Simulation summary

Calculations on an In atom (bonded to 5 O; to 4 O without the defect; 2.98 Å from the defect) at interstitial H (charge -1; as a hydroxyl; nearest metals Ga at 2.6 Å, Ga at 2.7 Å, Zn at 2.8 Å, In at 2.9 Å and In at 3.0 Å) in a-InGaZnO4 at a low density of 5.53 g/cm³ with r²SCAN (remark: not checked against measurements; a learned potential made the glass; metals trap two of the electrons, and in HSE06 such forms are almost never as stable as charge +1; includes a lasting rearrangement of the glass; without the cell's charged background, about 0.2 eV higher per unit of positive charge; with the core hole its sign may differ) yield an initial-state In 1s binding energy relative to the average for indium in the defect-free film of -0.23 eV and an In 1s binding energy shift without final-state effects, relative to the same atom in the absence of the defect of -0.37 eV. With r²SCAN, we obtain for an In atom (bonded to 5 O; 3.94 Å from the defect) at interstitial H (charge -1; as H on metal; nearest metals Zn at 1.7 Å, In at 2.0 Å, In at 2.8 Å, In at 3.0 Å and Zn at 3.1 Å) in amorphous indium gallium zinc oxide with an atomic ratio of In:Ga:Zn = 5:1:6 (remark: not checked against measurements; a learned potential made the glass; usually not the lowest form at this charge; without the cell's charged background, about 0.2 eV higher per unit of positive charge; with the core hole its sign may differ) an initial-state In 1s binding energy relative to the average for indium in the defect-free film of -0.19 eV and an In 1s binding energy shift without final-state effects, relative to the same atom in the absence of the defect of -0.22 eV. With r²SCAN, we obtain for an In atom (bonded to 5 O; 3.92 Å from the defect) at interstitial H (charge +1; as a hydroxyl; nearest metals In at 2.5 Å, In at 2.6 Å, In at 2.9 Å, In at 3.1 Å and In at 3.3 Å) in In2O3 in the amorphous phase (remark: not checked against measurements; a learned potential made the glass; the structure isn't a minimum in HSE06; without the cell's charged background, about 0.2 eV higher per unit of positive charge; with the core hole its sign may differ) an initial-state In 1s binding energy relative to the average for indium in the defect-free film of -0.27 eV and an In 1s binding energy shift without final-state effects, relative to the same atom in the absence of the defect of 0.04 eV. Calculations on an In atom (bonded to 5 O and 1 H; to 6 O without the defect; 2.26 Å from the defect) at an O vacancy holding one H (charge +1; as H on metal; the missing O was bonded to 3 In and 1 Zn; nearest metals In at 2.1 Å, In at 2.3 Å, Zn at 2.3 Å, In at 2.4 Å and Zn at 3.2 Å) in amorphous indium gallium zinc oxide with an atomic ratio of In:Ga:Zn = 4:2:3 with r²SCAN (remark: not checked against measurements; a learned potential made the glass; without the cell's charged background, about 0.2 eV higher per unit of positive charge; with the core hole its sign may differ) yield an initial-state In 1s binding energy relative to the average for indium in the defect-free film of 0.15 eV and an In 1s binding energy shift without final-state effects, relative to the same atom in the absence of the defect of 0.47 eV. Calculations on an In atom (bonded to 5 O; 3.70 Å from the defect) at an O vacancy holding two H (charge 0; as two H on metals; the missing O was bonded to 1 In, 1 Ga and 2 Zn; nearest metals In at 1.9 Å, Ga at 2.0 Å, Zn at 2.1 Å, Zn at 2.2 Å and Zn at 3.6 Å) in amorphous indium gallium zinc oxide with an atomic ratio of In:Ga:Zn = 2:1:1 with r²SCAN (remark: not checked against measurements; a learned potential made the glass; with the core hole its sign may differ) yield an initial-state In 1s binding energy relative to the average for indium in the defect-free film of 0.43 eV and an In 1s binding energy shift without final-state effects, relative to the same atom in the absence of the defect of 0.22 eV. Calculations on an In atom (bonded to 5 O; 2.84 Å from the defect) at an O vacancy holding one H (charge -1; as H on metal; the missing O was bonded to 2 In and 2 Zn; nearest metals In at 1.3 Å, In at 1.7 Å, In at 2.8 Å, Zn at 3.8 Å and Ga at 3.8 Å) in amorphous indium gallium zinc oxide with an atomic ratio of In:Ga:Zn = 3:1:2 with r²SCAN (remark: not checked against measurements; a learned potential made the glass; metals trap two of the electrons, and in HSE06 such forms are almost never as stable as charge +1; without the cell's charged background, about 0.2 eV higher per unit of positive charge; with the core hole its sign may differ) yield an initial-state In 1s binding energy relative to the average for indium in the defect-free film of 0.01 eV and an In 1s binding energy shift without final-state effects, relative to the same atom in the absence of the defect of 0.03 eV. With r²SCAN, we obtain for an In atom (bonded to 6 O; 3.99 Å from the defect) at an O vacancy holding two H (charge +2; as one H on metal and a hydroxyl; the missing O was bonded to 2 In and 2 Zn; nearest metals Zn at 1.8 Å, In at 2.1 Å, In at 2.4 Å, Zn at 3.0 Å and Ga at 3.4 Å) in amorphous indium gallium zinc oxide with an atomic ratio of In:Ga:Zn = 1:1:2 (remark: not checked against measurements; a learned potential made the glass; without the cell's charged background, about 0.2 eV higher per unit of positive charge; with the core hole its sign may differ) an initial-state In 1s binding energy relative to the average for indium in the defect-free film of -0.71 eV and an In 1s binding energy shift without final-state effects, relative to the same atom in the absence of the defect of -0.07 eV. Calculations on an In atom (bonded to 6 O; 3.92 Å from the defect) at interstitial H (charge -1; as H on metal; nearest metals In at 1.9 Å, In at 2.0 Å, Zn at 3.1 Å, Zn at 3.2 Å and In at 3.3 Å) in amorphous indium gallium zinc oxide with an atomic ratio of In:Ga:Zn = 2:1:2 with r²SCAN (remark: not checked against measurements; a learned potential made the glass; the structure isn't a minimum in HSE06; usually not the lowest form at this charge; without the cell's charged background, about 0.2 eV higher per unit of positive charge; with the core hole its sign may differ) yield an initial-state In 1s binding energy relative to the average for indium in the defect-free film of -0.08 eV and an In 1s binding energy shift without final-state effects, relative to the same atom in the absence of the defect of 0.31 eV.